Calculated properties

| Crystal | Symmetry | Case | Functional | Result |
|---|---|---|---|---|
| tetragonal perovskite TiSnO3 (100) surface | #99 | terminated by TiO2 over SnO and, on the other side, terminated by SnO over TiO2 | r²SCAN | mean specific surface energy 0.74 J/m^2; mean surface stress (fxx + fyy)/2 (tension positive) 1.7 N/m |
| ordered Mg0.75Zn0.25O (310) surface | #221 | terminated by MgZnO2 over Mg2O2 and, on the other side, terminated by Mg2O2 over MgZnO2 | r²SCAN | mean specific surface energy 1.47 J/m^2; energy of occupied surface states above the valence band maximum 0.14 eV; unoccupied surface-state position below the conduction band edge 0.87 eV; mean surface stress (fxx + fyy)/2 (tension positive) 2.2 N/m |
| hafnium indium carbide MAX phase (0001) surface | - | terminated by In over Hf and, on the other side, terminated by Hf over C | r²SCAN | mean specific surface energy 1.85 J/m^2; mean surface stress (fxx + fyy)/2 (tension positive) 2.9 N/m |
| Y2Co7 | R-3m | (0001) surface, ending in Co over Y and, on the other side, ending in Y over 3 Co | r²SCAN | mean specific surface energy 1.66 J/m^2; mean surface stress (fxx + fyy)/2 (tension positive) 2.9 N/m |
| Cu5Sn2Te7 (112) surface | #5 | terminated by Cu5Sn over Sn and, on the other side, terminated by 5 Te over 2 Te | r2SCAN+rVV10 | mean specific surface energy 0.50 J/m^2; mean surface stress (fxx + fyy)/2 (tension positive) 0.4 N/m |
| Ba11In6O3 (101) surface | #140 | terminated by Ba over Ba and In2O and, on the other side, terminated by 2 Ba over Ba and In | r²SCAN | mean specific surface energy 0.58 J/m^2; mean surface stress (fxx + fyy)/2 (tension positive) 0.1 N/m |
| Cu2CdGeSe3S (110) surface | #8 | terminated by a half-occupied layer of Cd over Se | r²SCAN | mean specific surface energy 0.51 J/m^2; mean surface stress (fxx + fyy)/2 (tension positive) -0.1 N/m |
| Ba3Sr3As2P4 (10-11) surface | #189 | terminated by a half-occupied layer of Sr over Ba | r2SCAN+rVV10 | mean specific surface energy 0.80 J/m^2; energy of occupied surface states above the valence band maximum 0.43 eV; mean surface stress (fxx + fyy)/2 (tension positive) 0.3 N/m |
| Er2RuIn (001) surface | #123 | terminated by In over Er and, on the other side, terminated by Er over Ru | r²SCAN | mean specific surface energy 1.08 J/m^2; mean surface stress (fxx + fyy)/2 (tension positive) 1.1 N/m |
| GdAu2Si2 (101) surface | #139 | terminated by Au over Si and, on the other side, terminated by Gd over Au | r²SCAN | mean specific surface energy 1.19 J/m^2; mean surface stress (fxx + fyy)/2 (tension positive) 1.2 N/m |
| BaYMn2O5 | P4/mmm | (001) surface, ending in BaO over Mn and, on the other side, ending in Mn over 2 O | r²SCAN | mean specific surface energy 0.89 J/m^2; mean surface stress (fxx + fyy)/2 (tension positive) 1.8 N/m |
| GdMn4Al8 (110) surface | #139 | terminated by 2 Mn over 2 Al and, on the other side, terminated by 2 Al over 2 Al and GdMn2 | r²SCAN | mean specific surface energy 1.76 J/m^2; mean surface stress (fxx + fyy)/2 (tension positive) 1.0 N/m |
| A15 Nb3Te (100) surface | - | terminated by Nb over Nb2Te and, on the other side, terminated by Nb2Te over Nb | r²SCAN | mean specific surface energy 1.96 J/m^2; mean surface stress (fxx + fyy)/2 (tension positive) 1.7 N/m |
| Co3Ga (010) surface | #59 | terminated by 2 Co over CoGa and, on the other side, terminated by CoGa over 2 Co | r²SCAN | mean specific surface energy 2.00 J/m^2; mean surface stress (fxx + fyy)/2 (tension positive) 1.5 N/m |
| Sc5SiTe4 (100) surface | #87 | terminated by a half-occupied layer of ScTe over ScSi and, on the other side, terminated by a half-occupied layer of ScTe over Te | r²SCAN | mean specific surface energy 0.72 J/m^2; mean surface stress (fxx + fyy)/2 (tension positive) 1.0 N/m |
| BaCuAgSb2 (001) surface | #129 | terminated by Cu over 2 Sb and, on the other side, terminated by Ba over Sb | r2SCAN+rVV10 | mean specific surface energy 0.84 J/m^2; mean surface stress (fxx + fyy)/2 (tension positive) 0.2 N/m |
| CaZnSn (10-12) surface | #186 | terminated by a half-occupied layer of Zn over Sn and 2 Ca and, on the other side, terminated by a half-occupied layer of Zn over Sn | r²SCAN | mean specific surface energy 0.90 J/m^2; mean surface stress (fxx + fyy)/2 (tension positive) 0.2 N/m |
| ErPdZn (0001) surface | #189 | terminated by Er3Pd over Pd2Zn3 and, on the other side, terminated by Pd2Zn3 over Er3Pd | r²SCAN | mean specific surface energy 1.34 J/m^2; mean surface stress (fxx + fyy)/2 (tension positive) 0.6 N/m |
| Ba2MgIn6 (10-11) surface | #164 | terminated by Mg over 2 In and, on the other side, terminated by 2 In over In | r²SCAN | mean specific surface energy 0.63 J/m^2; mean surface stress (fxx + fyy)/2 (tension positive) 0.4 N/m |
| Mo2MnB2 (110) surface | #127 | terminated by Mo over 2 Mn and, on the other side, terminated by B over Mo2B2 | r²SCAN | mean specific surface energy 3.37 J/m^2; mean surface stress (fxx + fyy)/2 (tension positive) 2.9 N/m |
| CaAlB3O7 (010) surface | #67 | terminated by BO over 2 O and, on the other side, terminated by CaO over BO | r²SCAN | mean specific surface energy 1.32 J/m^2; energy of occupied surface states above the valence band maximum 0.53 eV; mean surface stress (fxx + fyy)/2 (tension positive) 0.2 N/m |
| ZnGeAsP (011) surface | #24 | terminated by As over Zn and, on the other side, terminated by Zn over P | r²SCAN | mean specific surface energy 1.00 J/m^2; mean surface stress (fxx + fyy)/2 (tension positive) 1.4 N/m |
| Zr3Zn3C (110) surface | #227 | terminated by Zn over 2 Zr and, on the other side, terminated by Zr2Zn3C over Zn | r²SCAN | mean specific surface energy 2.00 J/m^2; mean surface stress (fxx + fyy)/2 (tension positive) 1.6 N/m |
| TaW2Mo (101) surface | #71 | terminated by Mo over W and, on the other side, terminated by W over Ta | r²SCAN | mean specific surface energy 3.78 J/m^2; mean surface stress (fxx + fyy)/2 (tension positive) 3.7 N/m |